Formula  System  Functional  Remark  Initial-state Zn 2p binding energy shift due to the defect, for a single atom 1.7 Å from the defect centre [eV]  Initial-state O 1s binding energy shift due to the defect, for a single atom 1.8 Å from the defect centre [eV]  Defect-induced O 1s core-level binding energy shift (initial-state approximation, single atom at 2.2 Å from the defect centre, lower-valued of 2 groups there) [eV]  Defect-induced initial-state O 1s binding-energy shift for one atom 2.2 Å from the defect center (higher-valued of 2 site types at that distance) [eV]  Initial-state In 3d binding energy shift due to the defect, for a single atom 2.4 Å from the defect centre [eV]  Initial-state O 1s binding energy shift due to the defect, for a single atom 2.8 Å from the defect centre [eV]
amorphous HfO₂ film on amorphous InGaZn₄O₇  N on O's site with added H (charge +6; 4.0 Å into the amorphous InGaZn4O7 from the interface; nearest its centre are Zn at 1.7 Å, O at 1.8 Å and H at 2.1 Å) in a stack  PBEsol on HSE06 geometries  atoms' shifts narrowly missed their lab check; one small model of the interface; includes a wider rearrangement of the stack; an unsure alignment; atoms move off their sites  0.49  0.47  0.88  2.93  0.72  0.28